ωB97M-V/SMD//B3LYP-D4 predicts that the second transition state in the aqueous cleavage of the Si-O bond of Si(OH)3-OC2H5 (a cluster model of deposited SiO2) by OH⁻ (3 further explicit waters, etchant at 1 mol/L, associative path; at this point: Si-O breaks) has a Wiberg bond index (WBI) for the Si-O bond to the departing group of 0.19, a charge of the central Si in Knizia's intrinsic atomic orbital scheme of 1.90 e and a net atomic charge of the leaving O from IAO population analysis of -0.73 e.
ωB97M-V/SMD//B3LYP-D4 predicts that the third intermediate in the aqueous cleavage of the Si-O bond of Si(OH)F2-OSiH3 (a cluster model of SiO2) by acid hydrolysis with H3O⁺ (6 further explicit waters, etchant at 1 mol/L, associative path; at this point: adduct) has a Wiberg bond index (WBI) for the Si-O bond to the departing group of 0.36, a charge of the central Si in Knizia's intrinsic atomic orbital scheme of 1.98 e and a net atomic charge of the leaving O from IAO population analysis of -0.85 e.